{"formula": "ZrMnAl", "sg": "Amm2", "xc": "r²SCAN+rVV10", "volume per atom [Å3/atom]": 17.1}
{"formula": "Ba3 In1", "sg": "#176", "xc": "DFT-PBEsol", "volume per atom [Å3/atom]": 44.2}